CoOs₃As₈ (C2/m, no. 12)
functional: DFT-r2SCAN
ΔEf: -0.26 eV atom⁻¹

Mg₄SbTe₂I (I4̄2m, no. 121)
functional: r²SCAN+rVV10
compression modulus: 33 GPa

BiAl(BO₃)₂ (R3̄, no. 148)
functional: DFT-HSE06
net magnetization: 0.00 μB/atom

TaNbV₁₆N₁₈ (P6̄m2, no. 187)
functional: DFT-PBEsol
remark: metallic, and in good metals electrons carry most of the heat
average sound velocity vm: 6.70 km s⁻¹
longitudinal sound velocity along the fastest direction: 11.36 km s⁻¹
minimum acoustic velocity v_min over all propagation directions: 5.54 km s⁻¹
longitudinal acoustic impedance of the polycrystalline aggregate: 71.6 MRayl
minimum lattice thermal conductivity at 300 K (Cahill model): 1.78 W/(m·K)

Na₄Al₃HSi₃O₁₄ (Cc, no. 9), (111̄) surface plane
functional: DFT-r2SCAN
remark: may be polar
specific surface energy: 1.30 J m-2

face-centered cubic Ac, spin polarization neglected
functional: DFT-r2SCAN
D_calc: 8.15 g/cc
cohesive energy: 3.52 eV atom⁻¹
N(EF): 1.912 per eV per atom
experiment: Ac (fcc, Fm-3m): density 10.07 g/cm³ (298 K, X-ray)

Sr₄AgAsSeS₂ (P6₃/mmc, no. 194)
functional: DFT-HSE06
ΔEf: -1.81 eV atom⁻¹

Nb₃Ge₂ (P4/mbm, no. 127)
functional: DFT-r2SCAN
shear elastic modulus: 96 GPa
elastic modulus: 245 GPa